Calculated properties

crystal; case; functional; remark; result
Cl on O's site in amorphous InGaZnO4 of low density (4.75 g/cm³); at an O site originally bonded to Ga at 1.81 Å, In at 2.05 Å, In at 2.21 Å, Fermi level at the conduction band minimum, against ½Cl2 and ½O2; HSE06; "a learned potential made the glass; not checked against measurements; one site in one model; may include the glass's own relaxation; the ion has left its site, so it's more like an interstitial near a neutral vacancy"; formation energy in charge state -1 1.07 eV
methylated a-SiO2 representing SiOCH, with surface densities of 2.8 nm⁻² for Si-CH3 and 1.4 nm⁻² for OH; "reaction O-[C5H13O2Si]* + MoO2Cl2 → O-MoO2Cl* + [C5H13O2Si]Cl at a full inhibitor layer of trimethoxy(propyl)silane (bound by Si(nPr)(OMe)3 + H* → SiC5H13O2* + CH4O; 0.7 per nm²), 1.45 nm² periodic slab model"; rev-vdW-DF2//r2SCAN+rVV10; "not checked against measurements; one patch of a glass that a learned potential made; the slab may have a lower form"; "TS energy relative to separated reactants 0.91 eV; barrier height measured from the adsorbed state 1.34 eV; ΔEr for forming the adsorbed products from the non-interacting reactants 0.01 eV; energy of the separated products relative to the separated reactants 0.63 eV"
HNEt2 adsorbed on bare Ru(0001); coverage 0.99 per nm², intact; rev-vdW-DF2; the same calculation in r2SCAN+rVV10 missed its lab check; E_ads (negative for stable adsorption) -1.44 eV
hydroxylated monoclinic HfO2(-111) surface (2.3 terminal OH/nm², 2.3 bridging OH/nm²); adsorbed product of the step (O)2HfCl2* + H2O → (O)2HfCl(OH)* + HCl (earlier: HfCl4 binds at O-H and loses Cl as HCl, then the grafted group loses Cl as HCl to another O-H), coverage 0.76 × 10¹⁴ cm⁻²; r2SCAN on r2SCAN+rVV10 geometries; the product may have lower forms; E_vac(with adsorbate) − E_vac(without adsorbate) 0.22 eV
dissociation step *CHNH → *CH + *NH on the (110) facet of Mo; -; optB88-vdW//rev-vdW-DF2; not checked against measurements; ΔE_rxn (species adsorbed separately) -1.14 eV
otherwise H-covered Si(001)-(2×1) with SB steps (rebonded); reaction Ge2H6(g) → GeH3* + GeH3* (dissociative adsorption) at the two atoms of the upper terrace's last dimer (bare Si and bare Si), 4.73 nm² simulation cell; rev-vdW-DF2//r2SCAN+rVV10; r2SCAN+rVV10 missed its lab check on barriers; "ΔE‡ (from the adsorbed state) 0.47 eV; transition state energy with respect to the isolated reactants 0.07 eV; overall activation energy, largest rise from any state to a later one 0.47 eV"
H_i at the Σ5(310)[001] STGB in L1_2 Al3Sc; solute concentration per unit boundary area: 0.95 nm⁻²; r2SCAN + Landauer transport; "this method missed its lab check on pure metals' clean boundaries; may not be converged"; "ΔRA relative to the clean boundary 0.070 fΩ m²; resistance–area product (RA) 1.86 fΩ m²; mean electron reflectivity 51.9 %; Landauer conductance per unit area 0.2787 ×10¹⁵ S/m²"